Calculated properties

When Si_Ir at the Σ3 (111)[1-10] STGB in CsCl-type IrAl (one solute atom per 0.62 nm²) is calculated with r²SCAN (remark: not checked against measurements), the segregation energy from a substitutional site in bulk IrAl (negative if bound) (most stable site) is -2.45 eV.